Computed values

Task: estimate the r²SCAN+U result for BeMn2O4 (P21/c).
Answer: theoretical density 4.54 g cm⁻³ and ΔE vs. competing phases 25 meV per atom

Task: estimate the DFT-r2SCAN result for ScMg3 (Fm-3m).
Answer: theoretical density 2.18 g cm⁻³, energy of cohesion 2.32 eV atom⁻¹ and electronic DOS g(EF) 0.523 per eV per atom